DFT results

When the etch step (*Si)2(*SiH)Si(OH) + H2O(g) → (*Si)(*SiH)Si(OH)2 + *SiH (H2O breaking the Si-Si back bond) on Si(100)-(2×1), with one OH and one H on each dimer, and every OH on the same side of the row (1.18 nm² cell) is calculated with transition-state theory on HSE06-D3(BJ)//r2SCAN+rVV10 (remark: r2SCAN+rVV10 missed its lab check on barriers), the log10 of the pseudo-first-order rate constant in s⁻¹ per free site, from the gas at 1 Torr and 25 °C is -14.6, the log10 of the pseudo-first-order rate constant in s⁻¹ per free site, from the gas at 1 Torr and 250 °C is -7.6, the log10 of the pseudo-first-order rate constant in s⁻¹ per free site, from the gas at 1 Torr and 600 °C is -3.7, the lg(k/s⁻¹) at 25 °C, reactant already adsorbed is -14.1, the lg(k/s⁻¹) at 250 °C, reactant already adsorbed is -2.7 and the lg(k/s⁻¹) at 600 °C, reactant already adsorbed is 3.3.